Within r2SCAN with hybrid band edges, amorphous Ba0.6Si0.4O1.4 on 4H-SiC (remark: a learned potential made the glass; this method failed a lab check: barrier for electrons) is found to have an electron injection barrier of 1.07 eV.
rhombohedral GaF$_{3}$(11$\bar{2}$0) covered by cubic CoAl(100), coincidence cell 2 was studied in r2SCAN+rVV10 with HSE06 band edges (remark: this method failed a lab check: a barrier's change between two metals on one substrate), where its Schottky barrier height for electrons equals 1.43 eV and its Schottky barrier height for holes equals 6.33 eV.
Within r2SCAN+rVV10 with HSE06 band edges, R-3m Sb(0001) on P42/mnm SnO2(101) (remark: this method failed a lab check: a barrier's change between two metals on one substrate) is found to have a Schottky barrier height for electrons of -0.0816 eV and a Schottky barrier height for holes of 2.93 eV.
Within r2SCAN+rVV10 with HSE06 band edges, orthorhombic SrSnO$_{3}$(001) covered by cubic FeCo(110) (remark: this method failed a lab check: a barrier's change between two metals on one substrate) is found to have a Schottky barrier height for electrons of 0.0338 eV and a Schottky barrier height for holes of 3.54 eV.
Within r2SCAN with HSE06 band edges, Li in contact with AlP(001) (remark: this method failed a lab check: a barrier's change between two contacts on one III–V crystal; this method failed a lab check: a barrier's change between two nitrides or other such compounds on Si or Ge) is found to have a Schottky barrier height for electrons of 0.00326 eV and a Schottky barrier height for holes of 2.25 eV.
rock-salt MgO(100) covered by cubic YB$_{6}$(110), coincidence cell 2 was studied in r2SCAN+rVV10 with HSE06 band edges (remark: this method failed a lab check: a barrier's change between two metals on one substrate), where its Schottky barrier height for electrons equals 2.69 eV and its Schottky barrier height for holes equals 4.00 eV.
Within r2SCAN+rVV10 with HSE06 band edges, cubic SrS(100) covered by hexagonal WB$_{2}$(10$\bar{1}$2) (remark: this method failed a lab check: a barrier's change between two metals on one substrate) is found to have a Schottky barrier height for electrons of 1.61 eV and a Schottky barrier height for holes of 1.80 eV.
Within r2SCAN+rVV10 with HSE06 band edges, tetragonal SnO$_{2}$(100) covered by hexagonal C(0001) (remark: this method failed a lab check: a barrier's change between two metals on one substrate) is found to have a Schottky barrier height for electrons of -0.266 eV and a Schottky barrier height for holes of 3.12 eV.
Within r2SCAN+rVV10 with HSE06 band edges, hexagonal BN(0001) covered by cubic TiW(111) [bcc (111)] (remark: this method failed a lab check: a barrier's change between two metals on one substrate) is found to have a Schottky barrier height for electrons of 1.22 eV and a Schottky barrier height for holes of 4.29 eV.
hexagonal MgTe(11$\bar{2}$0) covered by hexagonal Nb$_{4}$AlC$_{3}$(0001) was studied in r2SCAN+rVV10 with HSE06 band edges (remark: this method failed a lab check: a barrier's change between two metals on one substrate), where its Schottky barrier height for electrons equals 0.856 eV and its Schottky barrier height for holes equals 2.26 eV.
Within r2SCAN+rVV10 with HSE06 band edges, cubic CaO(100) covered by cubic LaPb$_{3}$(100) (remark: this method failed a lab check: a barrier's change between two metals on one substrate) is found to have a Schottky barrier height for electrons of 1.67 eV and a Schottky barrier height for holes of 3.64 eV.
P42/mnm RuO2(100) on P42/mnm GeO2(110), fit 2 was studied in r2SCAN+rVV10 with HSE06 band edges (remark: this method failed a lab check: a barrier's change between two metals on one substrate), where its Schottky barrier height for electrons equals 0.181 eV and its Schottky barrier height for holes equals 3.57 eV.
CaGe in contact with Ge(111) was studied in r2SCAN with HSE06 band edges, where its Schottky barrier height for electrons equals 0.621 eV and its Schottky barrier height for holes equals 0.0316 eV.
hexagonal Si$_{3}$N$_{4}$(0001) covered by MAX-phase V$_{2}$GaC(0001), coincidence cell 2 was studied in r2SCAN+rVV10 with HSE06 band edges (remark: this method failed a lab check: a barrier's change between two metals on one substrate), where its Schottky barrier height for electrons equals 3.57 eV and its Schottky barrier height for holes equals 2.22 eV.
Within r2SCAN+rVV10 with HSE06 band edges, orthorhombic MoO$_{3}$(100) covered by rhombohedral LaCuO$_{3}$(01$\bar{1}$2) (remark: this method failed a lab check: a barrier's change between two metals on one substrate) is found to have a Schottky barrier height for electrons of 0.289 eV and a Schottky barrier height for holes of 2.91 eV.
cubic GaN(100) covered by cubic ZrN(100) was studied in r2SCAN+rVV10 with HSE06 band edges (remark: this method failed a lab check: a barrier's change between two metals on one substrate), where its Schottky barrier height for electrons equals 1.05 eV and its Schottky barrier height for holes equals 1.95 eV.
Within r2SCAN+rVV10 with HSE06 band edges, α-B$_{6}$O(10$\bar{1}$1) covered by cubic PdCu$_{3}$(111) (remark: this method failed a lab check: a barrier's change between two metals on one substrate) is found to have a Schottky barrier height for electrons of 1.75 eV and a Schottky barrier height for holes of 1.06 eV.
Cr(110) in contact with AlF$_{3}$(11$\bar{2}$0) was studied in r2SCAN+rVV10 with HSE06 band edges, where its Schottky barrier height for electrons equals 3.33 eV.
Within r2SCAN+rVV10 with HSE06 band edges, cubic Ca$_{3}$BiN(110) covered by orthorhombic YGe(010) (remark: this method failed a lab check: a barrier's change between two metals on one substrate) is found to have a Schottky barrier height for electrons of 0.137 eV.
cubic GaSb(111)B covered by trigonal Ti$_{6}$O(0001), coincidence cell 2 was studied in r2SCAN+rVV10 with HSE06 band edges (remark: this method failed a lab check: a barrier's change between two metals on one substrate), where its Schottky barrier height for electrons equals 0.698 eV and its Schottky barrier height for holes equals -0.0835 eV.
Within r2SCAN+rVV10 with HSE06 band edges, delafossite CuCrO$_{2}$(1$\bar{1}$02) covered by cubic TiN(100) (remark: this method failed a lab check: a barrier's change between two metals on one substrate) is found to have a Schottky barrier height for electrons of 0.903 eV and a Schottky barrier height for holes of 2.36 eV.
Mg in contact with Ge(110) was studied in r2SCAN with HSE06 band edges, where its Schottky barrier height for electrons equals 0.576 eV and its Schottky barrier height for holes equals 0.0767 eV.
Fm-3m Ir(111) on I-42d AgAlSe2(101) was studied in r2SCAN+rVV10 with HSE06 band edges (remark: this method failed a lab check: a barrier's change between two metals on one substrate), where its Schottky barrier height for electrons equals 0.839 eV and its Schottky barrier height for holes equals 1.47 eV.
monolayer PtTe2 on TaSe2 was studied in r2SCAN+rVV10 with HSE06 band edges (remark: this method failed a lab check: a barrier's change between two contacts, against spectra), where its Schottky barrier height for electrons equals 1.01 eV and its Schottky barrier height for holes equals -0.358 eV.